Relaxed structures from a DFT study of a Si dangling bond (backed by two Si and one Ge) near the interface of HfO2/SiO2 on Si0.75Ge0.25(001) strained to Si

They can include metastable forms and reference structures, such as a clean host or a free molecule. Learned potentials proposed many of the starting structures, and made any amorphous part.

A reaction's end (ClGe22H4Hf33O130Si100, net moment 1 μB), relaxed in r2SCAN:
290
Lattice="10.8885 0 0 0 10.8885 0 1.0626 -0.3853 38.1647" pbc="T T T"
O 2.837 2.767 0.081
O 8.304 8.138 0.129
Si 4.044 3.864 0.223
Si 9.471 9.272 0.201
Si 1.589 1.75 0.327
Si 1.992 7.057 0.293
Si 4.063 9.39 0.277
Si 7.2 6.981 0.401
Si 7.498 1.803 0.486
Si 9.137 3.573 0.484
Ge 2.821 0.057 1.539
Si 0.237 8.138 1.498
Si 8.509 0.052 1.634
Si 5.671 2.774 1.606
Si 3.064 5.507 1.638
Ge 5.581 8.181 1.627
Ge 8.297 5.39 1.732
Ge 0.06 2.755 1.763
Si 4.287 1.376 2.934
Ge 1.55 4.212 2.994
Si 9.801 6.791 2.959
Si 1.512 9.522 2.966
Ge 7.012 9.615 2.966
Si 6.908 4.092 3.132
Si 4.328 6.807 3.108
Si 9.759 1.294 3.173
Ge 8.393 8.16 4.343
Si 5.604 0.042 4.369
Ge 2.924 2.736 4.353
Si 8.337 2.713 4.424
Si 0.193 5.508 4.431
Si 2.902 8.2 4.365
Si 5.642 5.472 4.51
Si 0.25 10.842 4.465
Si 6.966 1.368 5.749
Si 1.579 1.367 5.798
Si 4.248 4.105 5.78
Si 9.725 4.096 5.774
Si 7.032 6.831 5.819
Si 1.556 6.854 5.752
Si 4.276 9.548 5.762
Si 9.731 9.519 5.77
Ge 8.345 0.002 7.131
Ge 5.601 2.718 7.141
Si 2.956 0.041 7.16
Si 0.199 2.731 7.152
Ge 2.895 5.48 7.156
Si 8.399 5.472 7.165
Ge 11.057 8.147 7.166
Si 5.645 8.194 7.158
Si 9.724 1.371 8.518
Si 1.531 4.103 8.542
Ge 6.989 4.121 8.536
Si 4.304 6.819 8.538
Ge 1.558 9.566 8.536
Si 4.282 1.369 8.58
Si 9.711 6.798 8.595
Si 6.996 9.534 8.554
Si 5.678 0.025 9.927
Si 11.023 0.001 9.902
Ge 8.348 2.7 9.944
Si 2.936 2.79 9.893
Si 11.082 5.444 9.944
Si 5.62 5.47 9.939
Ge 2.947 8.171 9.949
Si 8.344 8.181 9.937
Si 1.535 1.397 11.124
Si 4.297 4.111 11.347
Si 9.688 4.113 11.284
Si 1.547 6.801 11.322
Si 6.97 6.828 11.288
Si 9.679 9.542 11.341
Si 4.357 9.558 11.28
Si 6.989 1.34 11.389
Ge 2.936 0.098 12.495
Ge 11.043 2.657 12.545
Si 2.961 5.521 12.696
Ge 8.317 5.471 12.696
Ge 5.66 8.187 12.749
Si 11.072 8.174 12.669
Si 8.324 -0.026 12.791
Si 5.65 2.731 12.752
Ge 1.553 4.063 13.889
Si 1.619 9.587 13.861
Si 4.268 1.331 14.053
Si 9.755 1.314 14.063
Si 9.729 6.845 14.078
Si 6.972 4.092 14.164
Si 4.22 6.889 14.181
Ge 7.029 9.517 14.346
Si 2.63 2.492 15.238
Si 10.908 5.209 15.232
Si 0.529 0.168 15.294
Si 8.702 2.96 15.327
Si 3.219 8.738 15.33
Si 5.013 10.388 15.345
Si 5.827 5.745 15.451
Si 8.24 7.825 15.633
O 1.559 1.361 15.739
O 9.805 4.1 15.795
O 7.047 6.745 15.883
H 0.785 5.821 16.338
O 3.059 3.291 16.582
O 8.184 2.184 16.669
O 11.166 10.234 16.696
O 2.457 8.648 16.812
O 5.111 5.392 16.873
O 8.883 8.066 17.129
Cl 5.248 0.055 17.331
Si 1.259 9.36 17.672
Si 2.592 3.376 18.128
O 6.486 3.544 18.052
Si 7.873 2.713 18.168
O 1.074 3.988 18.232
O 10.029 5.908 18.168
Si 5.32 4.639 18.28
Si 9.776 7.496 18.368
O 11.208 8.245 18.375
O 9.239 3.469 18.649
O 2.659 1.903 18.761
O 3.832 4.206 18.797
Si 10.509 4.492 18.814
O 1.934 10.264 18.829
O 7.495 1.512 19.153
O 5.95 5.569 19.449
Si 2.041 0.748 19.684
O 9 7.739 19.8
O 11.429 1.272 20.047
H 5.013 1.78 20.216
O 6.669 10.078 20.162
Si 7.538 0.548 20.434
O 10.733 4.73 20.387
O 9.126 0.229 20.631
O 2.886 0.544 21.042
Si 6.391 5.186 20.963
Si 10.385 1.022 21.228
O 7.835 4.527 21.234
Si 9.195 7.988 21.395
Hf 5.998 8.798 21.479
O 5.289 4.159 21.602
O 6.388 6.659 21.668
O 7.09 1.216 21.828
O 3.25 5.749 21.826
O 10.369 8.945 21.757
Hf 9.718 4.457 21.992
O 4.149 8.223 22.049
O 10.027 2.409 22.07
O 9.321 6.574 22.243
O 7.856 8.568 22.226
O 2.857 3.13 22.322
O 1.55 7.689 22.316
Si 3.89 4.357 22.352
O 11.051 0.275 22.505
Si 3.014 7.176 22.534
O 5.385 10.278 22.741
Hf 3.148 1.023 22.944
O 11.293 4.805 23.308
Hf 0.695 9.226 23.291
Hf 7.581 6.63 23.496
O 2.586 9.946 23.459
Hf 6.577 0.841 23.707
O 4.902 1.951 23.749
O 1.596 1.805 23.898
O 3.839 4.59 24.011
O 6.47 5.001 23.981
Hf 10.437 1.531 24.124
O 8.86 4.855 24.111
O 8.411 1.972 24.18
O 3.346 7.197 24.21
O 5.879 7.607 24.202
Hf 1.847 3.819 24.336
Hf 4.437 9.186 24.291
O 11.461 7.818 24.825
Hf 10.429 6.023 24.895
O 10.636 10.591 24.898
O 8.729 7.442 24.95
Hf 5.038 5.914 25.145
O 6.221 10.134 25.056
O 3.718 0.326 25.224
Hf 7.503 3.598 25.174
O 11 3.064 25.421
O 1.379 5.47 25.63
O 6.578 1.661 25.713
Hf 4.539 2.189 25.884
O 2.715 3.002 26.063
O 5.587 4.002 26.091
Hf 2.155 7.306 26.172
O 3.715 8.761 26.194
O 6.698 6.262 26.485
O 3.758 6.011 26.67
O 8.601 9.758 26.686
O 9.788 5.983 26.77
Hf 6.817 -0.258 26.921
Hf 8.296 7.574 26.945
O 1.454 0.764 27.011
O 1.279 9.108 27.031
Hf 10.52 10.408 26.951
O 7.995 3.746 27.067
Hf 3.019 10.463 27.067
O 9.923 1.441 27.193
Hf 0.937 2.703 27.318
O 4.689 0.879 27.517
O 6.492 8.803 27.719
Hf 6.506 4.903 28.051
O 1.942 6.89 28.233
O 9.971 7.932 28.181
O 7.265 1.119 28.354
O 10.388 3.901 28.362
Hf 8.874 2.483 28.537
O 2.238 3.777 28.481
O 4.901 3.655 28.612
Hf 3.376 5.458 28.653
O 8.02 6.159 28.708
Hf 9.952 5.841 28.911
O 5.221 6.374 29.008
O 2.767 9.707 29.029
O 10.616 10.321 29.035
Hf 0.831 8.498 29.138
Hf 5.594 1.868 29.362
O 0.919 1.853 29.508
Hf 5.761 8.313 29.548
O 7.294 3.456 29.562
O 5.407 10.47 29.82
O 3.725 1.494 30.056
O 11.064 6.923 30.275
O 9.273 1.868 30.433
Hf 2.352 2.954 30.36
O 2.902 5.098 30.54
O 7.377 8.188 30.526
Hf 10.894 0.476 30.744
Hf 3.604 10.349 30.68
O 9.53 4.654 30.893
O 4.398 8.455 31.048
O 0.912 9.348 31.047
O 5.844 2.492 31.396
Hf 7.922 3.23 31.552
O 1.941 0.843 31.759
O 1.047 3.675 31.809
Si 10.568 4.49 32.111
Si 7.703 8.389 32.095
O 3.493 3.365 32.231
O 7.065 4.916 32.225
Hf 11.156 7.854 32.299
O 9.873 0.079 32.435
O 2.384 7.198 32.418
O 9.163 7.828 32.364
O 7.454 9.938 32.465
Hf 2.504 5.17 32.615
Si 4.825 2.587 32.671
O 7.797 1.691 32.786
O 11.225 5.799 32.781
O 6.49 7.577 32.911
O 3.205 9.823 32.859
O 4.256 1.102 33.042
Si 8.399 0.231 33.076
Si 2.742 0.461 33.147
O 4.714 5.928 33.094
Hf 4.045 7.936 33.117
O 9.744 3.572 33.209
Si 6.364 5.923 33.241
O 5.433 3.308 34.003
O 11.189 8.709 34.09
O 1.916 0.767 34.464
O 2.427 5.173 34.578
O 8.251 0.047 34.7
O 7.174 5.822 34.655
Si 9.965 3.419 34.87
O 3.405 7.587 34.975
O 11.493 2.871 35.206
O 8.774 2.491 35.411
O 9.627 4.899 35.413
O 9.248 7.454 35.395
O 3.475 2.531 35.48
Si 5.102 2.785 35.529
Si 10.747 8.123 35.519
Si 1.943 1.951 35.581
Si 8.478 6.045 35.61
Si 2.427 6.425 35.598
Si 7.792 1.223 35.708
O 6.179 1.55 35.664
O 11.809 6.958 35.881
O 5.437 3.78 36.781
O 10.806 9.198 36.768
O 1.846 1.262 37.045
O 2.835 5.85 37.068
O 7.863 5.969 37.112
O 8.114 0.758 37.213
H 5.778 9.577 37.235
H 10.7 3.625 37.333
O 4.01 7.907 37.968

A reaction's end (ClGe22H4Hf33O130Si100, net moment 1 μB), relaxed in r2SCAN:
290
Lattice="10.8885 0 0 0 10.8885 0 1.0626 -0.3853 38.1647" pbc="T T T"
O 2.84 2.774 0.082
O 8.308 8.144 0.128
Si 4.048 3.87 0.22
Si 9.475 9.278 0.197
Si 1.592 1.756 0.328
Si 1.998 7.066 0.293
Si 4.068 9.399 0.277
Si 7.203 6.988 0.399
Si 7.502 1.81 0.486
Si 9.142 3.58 0.483
Ge 2.826 0.066 1.54
Si 0.243 8.147 1.496
Si 8.516 0.06 1.633
Si 5.677 2.783 1.606
Si 3.071 5.515 1.636
Ge 5.587 8.19 1.626
Ge 8.302 5.398 1.731
Ge 0.066 2.764 1.763
Si 4.293 1.385 2.934
Ge 1.557 4.221 2.992
Si 9.807 6.8 2.958
Si 1.518 9.531 2.966
Ge 7.019 9.623 2.964
Si 6.914 4.101 3.131
Si 4.335 6.816 3.107
Si 9.765 1.303 3.172
Ge 8.401 8.17 4.343
Si 5.612 0.051 4.368
Ge 2.931 2.747 4.352
Si 8.344 2.723 4.423
Si 0.201 5.518 4.43
Si 2.91 8.21 4.365
Si 0.257 -0.035 4.466
Si 5.65 5.483 4.51
Si 6.973 1.378 5.748
Si 1.587 1.379 5.798
Si 4.256 4.117 5.78
Si 9.733 4.106 5.774
Si 7.04 6.842 5.819
Si 1.565 6.864 5.751
Si 9.739 9.531 5.77
Si 4.284 9.559 5.762
Ge 8.352 0.013 7.131
Ge 5.61 2.729 7.139
Si 2.965 0.054 7.159
Si 0.208 2.744 7.153
Ge 2.904 5.494 7.157
Si 8.409 5.484 7.165
Si 5.654 8.206 7.16
Ge 11.067 8.159 7.165
Si 9.733 1.382 8.518
Si 1.541 4.117 8.543
Ge 6.997 4.133 8.534
Si 4.315 6.831 8.542
Ge 1.569 9.578 8.535
Si 4.292 1.382 8.58
Si 9.721 6.811 8.593
Si 7.005 9.546 8.557
Si 5.687 0.04 9.929
Si 11.033 0.012 9.899
Ge 8.356 2.713 9.942
Si 2.948 2.805 9.893
Si 5.631 5.481 9.941
Si 11.092 5.46 9.944
Si 8.354 8.191 9.939
Ge 2.961 8.188 9.953
Si 1.546 1.41 11.118
Si 9.695 4.13 11.279
Si 1.56 6.817 11.322
Si 6.982 6.838 11.291
Si 4.37 9.577 11.289
Si 9.693 9.552 11.341
Si 6.998 1.357 11.389
Si 4.308 4.124 11.354
Ge 2.946 0.119 12.501
Ge 11.057 2.676 12.53
Si 2.975 5.543 12.699
Ge 8.327 5.481 12.699
Si 11.088 8.188 12.674
Si 8.337 -0.011 12.783
Si 5.661 2.743 12.762
Ge 5.672 8.207 12.758
Ge 1.565 4.078 13.878
Si 1.632 9.608 13.866
Si 9.772 1.332 14.042
Si 4.291 1.334 14.072
Si 9.744 6.854 14.077
Si 6.982 4.104 14.175
Si 4.229 6.915 14.191
Ge 7.053 9.54 14.352
Si 2.64 2.507 15.226
Si 10.923 5.216 15.228
Si 0.535 0.191 15.287
Si 8.722 2.964 15.318
Si 3.236 8.773 15.342
Si 5.038 10.398 15.345
Si 5.837 5.769 15.454
Si 8.258 7.841 15.628
O 1.564 1.383 15.738
O 9.821 4.106 15.794
O 7.059 6.767 15.883
H 0.805 5.824 16.334
O 3.064 3.312 16.572
O 8.229 2.158 16.655
O 11.16 10.262 16.693
O 2.442 8.66 16.81
O 5.118 5.437 16.885
O 8.897 8.081 17.126
Si 1.25 9.389 17.669
O 6.469 3.506 17.935
Si 7.875 2.712 18.135
Si 2.594 3.382 18.118
O 1.073 3.982 18.238
Si 5.334 4.608 18.25
O 10.054 5.924 18.16
Si 9.785 7.508 18.367
O 11.212 8.273 18.384
O 9.217 3.499 18.63
O 2.701 1.908 18.743
O 3.832 4.23 18.779
Si 10.505 4.5 18.81
O 1.941 10.29 18.82
Cl 4.759 8.305 19.032
O 7.466 1.545 19.145
H 4.053 7.259 19.305
O 5.998 5.471 19.446
Si 2.074 0.769 19.687
O 9.002 7.741 19.792
O 0.585 1.314 20.061
O 6.712 10.126 20.161
Si 7.559 0.593 20.437
O 10.719 4.73 20.383
O 9.153 0.296 20.611
O 2.937 0.557 21.028
Si 6.384 5.14 20.986
Si 10.419 1.054 21.233
O 7.828 4.499 21.281
Si 9.168 7.987 21.392
Hf 5.955 8.79 21.392
O 5.264 4.116 21.597
O 6.34 6.625 21.66
O 7.092 1.261 21.821
O 3.266 5.757 21.819
O 10.327 8.955 21.78
Hf 9.722 4.466 22.008
O 10.055 2.424 22.093
O 9.304 6.574 22.237
O 4.153 8.22 22.168
O 7.803 8.541 22.181
O 2.821 3.133 22.32
O 1.546 7.688 22.307
Si 3.872 4.344 22.354
O 11.074 0.28 22.498
Si 2.998 7.16 22.576
O 5.379 10.277 22.704
Hf 3.134 1.012 22.953
O 11.297 4.827 23.315
Hf 0.681 9.223 23.295
Hf 7.553 6.622 23.485
O 2.568 9.946 23.459
Hf 6.559 0.837 23.682
O 4.883 1.948 23.737
O 1.591 1.804 23.918
O 3.826 4.579 24.01
O 6.461 4.984 23.982
Hf 10.432 1.525 24.134
O 8.855 4.846 24.109
O 8.408 1.959 24.18
O 3.315 7.158 24.241
O 5.869 7.576 24.241
Hf 1.834 3.816 24.348
Hf 4.448 9.164 24.262
O 11.451 7.809 24.823
Hf 10.414 6.02 24.904
O 8.708 7.429 24.946
O 10.626 10.576 24.891
O 6.218 10.122 25.03
O 3.711 0.326 25.214
Hf 7.498 3.584 25.173
Hf 5.03 5.891 25.161
O 10.986 3.063 25.424
O 6.564 1.648 25.696
O 1.359 5.461 25.651
Hf 4.527 2.178 25.878
O 2.707 3.001 26.072
O 5.58 3.986 26.095
Hf 2.147 7.297 26.176
O 3.702 8.757 26.175
O 6.689 6.243 26.499
O 3.749 5.999 26.682
O 8.591 9.746 26.678
O 9.765 5.974 26.774
Hf 6.807 -0.266 26.9
Hf 8.282 7.563 26.944
Hf 10.51 10.396 26.949
O 1.443 0.755 27.002
O 1.268 9.098 27.029
O 7.984 3.731 27.068
Hf 3.01 10.452 27.052
O 9.913 1.43 27.185
Hf 0.931 2.696 27.323
O 4.68 0.868 27.51
O 6.476 8.8 27.711
Hf 6.5 4.89 28.062
O 1.94 6.888 28.242
O 9.962 7.924 28.179
O 7.254 1.106 28.341
O 10.376 3.89 28.363
Hf 8.865 2.467 28.533
O 2.226 3.774 28.488
O 4.892 3.647 28.622
Hf 3.37 5.453 28.662
O 8.01 6.149 28.72
Hf 9.941 5.832 28.913
O 5.216 6.368 29.016
O 2.761 9.702 29.02
O 10.607 10.314 29.033
Hf 0.823 8.49 29.136
Hf 5.586 1.851 29.361
O 0.914 1.845 29.506
Hf 5.754 8.311 29.545
O 7.289 3.44 29.562
O 5.397 10.467 29.823
O 3.716 1.485 30.056
O 11.054 6.917 30.275
O 9.266 1.855 30.431
Hf 2.346 2.947 30.363
O 2.894 5.09 30.549
O 7.373 8.195 30.521
Hf 10.887 0.469 30.742
Hf 3.589 10.341 30.675
O 9.526 4.643 30.895
O 4.388 8.449 31.044
O 0.912 9.341 31.044
O 5.84 2.48 31.396
Hf 7.917 3.219 31.551
O 1.936 0.837 31.76
O 1.041 3.664 31.814
Si 10.563 4.482 32.113
Si 7.699 8.386 32.092
O 3.489 3.356 32.234
O 7.06 4.906 32.225
Hf 11.152 7.847 32.295
O 9.87 0.071 32.436
O 2.379 7.19 32.418
O 9.159 7.822 32.36
O 7.449 9.931 32.473
Hf 2.5 5.161 32.62
Si 4.822 2.578 32.671
O 7.795 1.685 32.789
O 11.22 5.792 32.781
O 6.486 7.569 32.903
O 3.198 9.816 32.858
O 4.252 1.095 33.047
Si 8.397 0.225 33.08
Si 2.738 0.455 33.148
O 4.71 5.921 33.096
Hf 4.041 7.93 33.112
O 9.739 3.566 33.212
Si 6.361 5.917 33.238
O 5.432 3.301 34.001
O 11.188 8.704 34.086
O 1.913 0.763 34.465
O 2.424 5.171 34.583
O 8.252 0.044 34.705
O 7.174 5.821 34.652
Si 9.964 3.417 34.872
O 3.404 7.587 34.972
O 11.492 2.869 35.208
O 8.773 2.49 35.416
O 9.625 4.897 35.414
O 9.248 7.454 35.393
O 3.475 2.529 35.481
Si 5.102 2.782 35.528
Si 10.747 8.123 35.516
Si 1.943 1.949 35.581
Si 8.477 6.045 35.608
Si 2.426 6.427 35.598
Si 7.791 1.221 35.711
O 6.179 1.548 35.667
O 11.808 6.959 35.883
O 5.438 3.781 36.777
O 10.806 9.202 36.763
O 1.848 1.263 37.047
O 2.838 5.857 37.07
O 7.864 5.974 37.112
O 8.114 0.758 37.217
H 5.783 9.587 37.235
H 10.707 3.633 37.332
O 4.016 7.916 37.968

A reaction's end (ClGe22H4Hf33O130Si100, net moment 1 μB), relaxed in r2SCAN:
290
Lattice="10.8885 0 0 0 10.8885 0 1.0626 -0.3853 38.1647" pbc="T T T"
O 2.849 2.763 0.125
Si 4.055 3.863 0.214
O 8.317 8.134 0.164
Si 9.483 9.268 0.182
Si 1.596 1.748 0.323
Si 2.004 7.05 0.268
Si 4.08 9.389 0.266
Si 7.21 6.974 0.388
Si 7.508 1.797 0.465
Si 9.153 3.568 0.472
Ge 2.834 0.051 1.54
Si 0.253 8.134 1.488
Si 8.522 0.051 1.627
Si 5.688 2.772 1.602
Si 3.072 5.505 1.633
Ge 5.593 8.178 1.627
Ge 8.309 5.379 1.73
Ge 0.066 2.751 1.77
Si 4.303 1.371 2.922
Si 9.816 6.784 2.941
Ge 1.562 4.208 2.983
Si 1.524 9.514 2.959
Ge 7.026 9.612 2.953
Si 6.921 4.084 3.129
Si 4.337 6.803 3.1
Si 9.766 1.287 3.171
Ge 8.408 8.152 4.34
Si 5.617 0.035 4.369
Ge 2.937 2.729 4.352
Si 8.347 2.706 4.427
Si 0.201 5.498 4.43
Si 2.913 8.193 4.365
Si 5.652 5.466 4.506
Si 0.262 10.834 4.462
Si 6.979 1.357 5.747
Si 1.569 6.842 5.744
Si 1.591 1.359 5.79
Si 4.262 4.097 5.774
Si 9.737 4.087 5.771
Si 7.045 6.822 5.81
Si 4.289 9.54 5.757
Si 9.745 9.509 5.762
Ge 8.357 -0.013 7.136
Ge 5.614 2.708 7.144
Si 2.968 0.032 7.158
Si 0.213 2.721 7.153
Ge 2.905 5.467 7.16
Si 8.41 5.462 7.164
Ge 11.069 8.135 7.167
Si 5.66 8.185 7.157
Si 9.738 1.358 8.512
Si 1.544 4.089 8.544
Ge 7.002 4.111 8.531
Si 4.321 6.808 8.531
Ge 1.572 9.555 8.527
Si 4.294 1.357 8.577
Si 9.723 6.784 8.591
Si 7.008 9.519 8.557
Si 5.69 0.014 9.93
Si 11.036 -0.015 9.904
Ge 8.359 2.685 9.948
Si 2.952 2.777 9.9
Si 11.093 5.431 9.947
Si 5.633 5.457 9.945
Ge 2.961 8.16 9.949
Si 8.357 8.161 9.943
Si 1.553 1.377 11.119
Si 9.697 4.098 11.281
Si 1.563 6.788 11.315
Si 6.987 6.806 11.295
Si 4.372 9.541 11.276
Si 9.694 9.523 11.338
Si 7 1.328 11.39
Si 4.314 4.097 11.352
Ge 2.95 0.081 12.51
Ge 11.057 2.636 12.545
Ge 8.322 5.437 12.722
Si 2.977 5.514 12.697
Si 11.088 8.154 12.671
Si 8.335 -0.048 12.784
Si 5.668 2.72 12.766
Ge 5.674 8.171 12.756
Ge 1.561 4.055 13.869
Si 1.635 9.562 13.862
Si 9.77 1.286 14.046
Si 4.282 1.32 14.059
Si 9.745 6.823 14.072
Si 6.98 4.062 14.204
Si 4.231 6.882 14.186
Ge 7.039 9.506 14.339
Si 2.633 2.49 15.235
Si 10.925 5.187 15.24
Si 0.54 0.144 15.297
Si 3.238 8.735 15.349
Si 8.726 2.906 15.352
Si 5.038 10.388 15.368
Si 5.83 5.74 15.483
Si 8.261 7.816 15.628
O 1.561 1.352 15.699
O 9.829 4.062 15.765
O 7.073 6.731 15.847
H 0.823 5.796 16.328
O 3.035 3.306 16.563
O 8.264 2.087 16.68
O 11.186 10.22 16.691
O 2.476 8.657 16.812
O 5.096 5.447 16.895
O 8.92 8.075 17.093
Cl 5.31 0.037 17.33
Si 1.277 9.357 17.694
O 6.46 3.488 17.769
Si 7.846 2.709 18.138
Si 2.575 3.368 18.127
O 10.044 5.903 18.099
O 1.06 3.987 18.219
Si 5.34 4.571 18.243
Si 9.795 7.482 18.349
O 11.232 8.222 18.351
O 9.195 3.509 18.592
O 2.627 1.883 18.714
O 3.848 4.165 18.767
Si 10.487 4.496 18.805
O 1.931 10.268 18.84
O 7.396 1.636 19.22
O 6.086 5.318 19.444
H 5.471 7.937 19.473
Si 2.018 0.763 19.699
O 9.01 7.722 19.751
O 11.397 1.274 20.028
O 6.59 10.228 20.245
O 10.694 4.744 20.366
Si 7.482 0.65 20.505
O 9.076 0.321 20.625
O 2.862 0.598 21.044
Si 6.394 5.05 21.008
Hf 5.901 8.599 21.112
Si 10.364 1.052 21.234
O 7.838 4.421 21.316
Si 9.154 7.981 21.359
O 5.247 4.066 21.619
O 6.327 6.538 21.657
O 10.31 8.949 21.749
O 3.328 5.814 21.819
O 7.068 1.343 21.887
Hf 9.725 4.475 22.025
O 10.054 2.439 22.083
O 7.746 8.492 22.06
O 9.301 6.573 22.209
O 4.203 8.319 22.162
O 2.809 3.18 22.348
O 1.594 7.763 22.257
Si 3.872 4.383 22.379
O 11.008 0.279 22.499
Si 3.04 7.226 22.546
O 5.01 10.651 22.823
Hf 3.213 1.011 22.96
O 11.305 4.846 23.316
Hf 0.669 9.242 23.278
Hf 7.543 6.672 23.463
O 2.515 9.993 23.535
Hf 6.456 0.924 23.715
O 1.588 1.807 23.931
O 4.863 2.153 23.866
O 3.804 4.653 24.026
O 6.463 5.03 23.986
Hf 10.434 1.546 24.129
O 8.858 4.878 24.106
O 8.412 2.026 24.214
O 3.326 7.221 24.213
O 5.878 7.615 24.24
Hf 4.467 9.241 24.237
Hf 1.842 3.812 24.335
O 11.449 7.825 24.796
Hf 10.422 6.032 24.9
O 8.715 7.456 24.937
O 10.609 10.599 24.899
O 6.279 10.136 24.97
Hf 5.033 5.947 25.15
Hf 7.509 3.627 25.166
O 3.745 0.395 25.273
O 10.977 3.103 25.428
O 1.363 5.496 25.651
O 6.559 1.668 25.75
Hf 4.528 2.256 25.959
O 2.69 3.046 26.095
O 5.595 4.054 26.115
Hf 2.152 7.336 26.14
O 3.702 8.8 26.153
O 6.689 6.287 26.513
O 3.751 6.046 26.678
O 8.591 9.761 26.695
O 9.753 5.992 26.772
Hf 6.808 -0.234 26.869
Hf 8.28 7.586 26.927
Hf 10.511 10.422 26.936
O 1.439 0.783 27.02
O 1.261 9.119 27.022
Hf 3.018 10.482 27.04
O 7.984 3.749 27.078
O 9.914 1.454 27.191
Hf 0.916 2.724 27.303
O 4.694 0.863 27.562
O 6.451 8.837 27.707
Hf 6.485 4.902 28.045
O 1.927 6.908 28.231
O 9.96 7.933 28.187
O 7.267 1.092 28.36
O 10.367 3.905 28.376
Hf 8.852 2.483 28.525
O 2.207 3.801 28.498
O 4.884 3.612 28.583
Hf 3.345 5.483 28.635
O 8.003 6.153 28.727
Hf 9.93 5.851 28.897
O 5.199 6.372 29.018
O 2.767 9.699 29.013
O 10.606 10.328 29.038
Hf 0.822 8.506 29.119
Hf 5.586 1.831 29.357
O 0.914 1.86 29.532
Hf 5.745 8.322 29.528
O 7.269 3.439 29.569
O 5.389 10.468 29.865
O 3.712 1.487 30.081
O 11.05 6.934 30.283
O 9.257 1.867 30.439
Hf 2.355 2.961 30.352
O 2.912 5.111 30.548
O 7.361 8.203 30.517
Hf 10.883 0.484 30.733
Hf 3.569 10.339 30.671
O 9.511 4.646 30.915
O 4.379 8.442 31.049
O 0.931 9.353 31.041
O 5.839 2.478 31.412
Hf 7.909 3.22 31.534
O 1.934 0.838 31.785
O 1.048 3.687 31.809
Si 10.563 4.49 32.116
Si 7.693 8.402 32.081
O 3.487 3.369 32.243
O 7.066 4.908 32.238
Hf 11.147 7.854 32.264
O 9.872 0.073 32.441
O 2.372 7.203 32.427
O 9.153 7.847 32.366
O 7.44 9.946 32.471
Hf 2.494 5.174 32.593
Si 4.818 2.588 32.674
O 7.804 1.703 32.816
O 11.212 5.803 32.788
O 6.49 7.579 32.908
O 3.216 9.825 32.88
Si 8.398 0.233 33.071
O 4.248 1.121 33.101
O 4.715 5.929 33.102
Hf 4.046 7.937 33.09
Si 2.743 0.46 33.158
O 9.767 3.565 33.232
Si 6.362 5.927 33.233
O 5.429 3.318 34.011
O 11.198 8.698 34.084
O 1.919 0.761 34.486
O 2.421 5.166 34.575
O 8.255 0.041 34.705
O 7.175 5.83 34.658
Si 9.975 3.418 34.875
O 3.415 7.589 34.98
O 11.499 2.873 35.246
O 8.793 2.488 35.448
O 9.628 4.891 35.441
O 9.258 7.451 35.417
O 3.48 2.533 35.525
Si 5.106 2.787 35.52
Si 10.762 8.114 35.501
Si 1.949 1.95 35.584
Si 8.481 6.042 35.598
Si 2.437 6.425 35.574
Si 7.799 1.222 35.696
O 6.188 1.559 35.684
O 11.824 6.963 35.91
O 5.441 3.779 36.788
O 10.807 9.196 36.764
O 1.849 1.26 37.061
O 2.85 5.842 37.057
O 7.865 5.971 37.113
O 8.11 0.743 37.213
H 5.797 9.58 37.23
H 10.742 3.646 37.343
O 4.028 7.904 37.979
